DFT results

According to r2SCAN, the (10-10) surface plane of hexagonal BaPtAu4 (P-6m2) has a surface energy γ of 0.93 J/m^2. According to r2SCAN+rVV10, Cu2HgSnTe2Se2 (C2) has a Wulff shape elongation of 1.02, a flatness of the crystal's equilibrium form of 1.11, an area-weighted mean surface energy from the Wulff construction of 0.47 J/m^2, an E_f of a 5 nm nanoparticle of -0.135 eV per atom and a sphericity Ψ of the equilibrium particle shape of 0.95. At the r2SCAN+rVV10 level, tetragonal Li3Al3Sb2Te2Br2 (P-4m2) shows a computed bandgap of 1.81 eV. At the r2SCAN level, the (100) surface plane of cubic LuNi4Sn (F-43m) (nonmagnetic calculation) shows a surface energy γ of 1.72 J/m^2.